DFT results

r2SCAN+rVV10 gives InP (111)B with a TaB2 (0001) overlayer, fit 2 (remark: this method failed a lab check: work of separation) a work of separation of 3.57 J/m².
r2SCAN+rVV10 gives Bi2Ti4O11 (100) with a NbGa3 (001) overlayer (remark: this method failed a lab check: work of separation) a work of separation of 0.562 J/m².
r2SCAN gives a BaIrGa6(102) slab in #123 a surface energy of 0.92 J/m².
r2SCAN+rVV10 with HSE06 band edges predicts that I-42d ZnGeP2(110) on Pnma GeSe(001) has a valence offset (film less substrate) of -0.188 eV and a conduction offset (film less substrate) of 0.348 eV.
r2SCAN+rVV10 gives AgBr (110) with a NbTe2 (20-1) overlayer, fit 2 a shortest distance across of 2.80 Å and an interface dipole of -0.867 eV.
r2SCAN+rVV10 predicts that BaPdS2 (010) with a MoSe2 (0001) overlayer has a work of separation of 0.437 J/m², a shortest distance across of 3.51 Å and an interface dipole of 0.858 eV.
r2SCAN+rVV10 gives MoB2 (01-12) with a HgIn (10-14) overlayer a work of separation of 2.38 J/m², a shortest distance across of 2.42 Å and a contact potential of -0.00412 eV.
r2SCAN+rVV10 gives TiSe2 (0001) with a TbAs (100) overlayer a work of separation of 0.626 J/m², a shortest distance across of 3.06 Å and a contact potential of -1.54 eV.
r2SCAN+rVV10 predicts that Sc2Si in #62 has a work of adhesion to Mg(0001) by r2SCAN+rVV10 of 1.74 J/m², an energy of the interface with Mg(0001) by r2SCAN+rVV10 of 0.55 J/m² and a wetting ratio with Mg(0001) by r2SCAN+rVV10 of 1.231.
r2SCAN+rVV10 gives MgSe2 (110) with a HfSiO4 (101) overlayer a work of separation of 1.28 J/m², a shortest distance across of 1.96 Å and an interface dipole of -2.61 eV.
r2SCAN+rVV10 predicts that LiH (100) with a LiI (100) overlayer has a work of separation of 0.230 J/m², a shortest distance across of 1.97 Å and an interface dipole of 0.0615 eV.
r2SCAN+rVV10 with HSE06 band edges gives SrIn2P2 (0001) with a Sr (10-10) overlayer (remark: this method failed a lab check: a barrier's change between two metals on one substrate) an electron barrier of 0.741 eV and a hole barrier of 0.262 eV.
r2SCAN+rVV10 predicts that FeS2 (100) with a SrCaSn (001) overlayer has a work of separation of 1.07 J/m², a shortest distance across of 2.68 Å and an interface dipole of -2.14 eV.
r2SCAN+rVV10 predicts that Cmcm BaPd(010) on Fm-3m K2S(111) (remark: this method failed a lab check: work of separation) has a work of separation of 0.384 J/m².
r2SCAN+rVV10 with HSE06 band edges gives CaMgC2O6 (10-11) on TaON (100) a valence offset (film less substrate) of -1.61 eV and a conduction offset (film less substrate) of 2.51 eV.
r2SCAN+rVV10 with HSE06 band edges gives Ba2ZnSb2 (010) with a PdTe (10-10) overlayer (remark: this method failed a lab check: a barrier's change between two metals on one substrate) an electron barrier of 0.390 eV and a hole barrier of 0.225 eV.
r2SCAN+rVV10 with HSE06 band edges gives Cmcm TiSi2(021) on Fd-3m La2Zr2O7(110) (remark: this method failed a lab check: a barrier's change between two metals on one substrate) an electron barrier of 1.68 eV and a hole barrier of 3.86 eV.
r2SCAN+rVV10 with HSE06 band edges predicts that P63/mmc Zr(10-11) on Fm-3m SnF3(100) (remark: this method failed a lab check: a barrier's change between two metals on one substrate) has an electron barrier of 1.07 eV and a hole barrier of 2.91 eV.
r2SCAN+rVV10 predicts that P21/c MoO2(010) on Pa-3 SrN2O6(111) has a shortest distance across of 2.08 Å and an interface dipole of 0.339 eV.
r2SCAN+rVV10 gives MgCl2 (0001) with a CrSBr (001) overlayer a work of separation of 0.150 J/m², a shortest distance across of 3.55 Å and an interface dipole of 0.0142 eV.
r2SCAN+rVV10 gives Fd-3m LaNi2(100) on Fm-3m CaS(100) a shortest distance across of 2.25 Å and an interface dipole of 1.09 eV.
r2SCAN+rVV10 with HSE06 band edges gives AgCoO2 (10-10) on RuAs2 (010), fit 2 a valence offset (film less substrate) of -1.12 eV and a conduction offset (film less substrate) of 0.673 eV.
r2SCAN+rVV10 predicts that Ba2NF (10-14) with a VB2 (10-11) overlayer (remark: this method failed a lab check: work of separation) has a work of separation of 1.59 J/m².
r2SCAN+rVV10 predicts that Cu (111) with a Pt2Ge (10-10) overlayer, fit 3 has a work of separation of 3.16 J/m², a shortest distance across of 2.42 Å and a contact potential of 0.224 eV.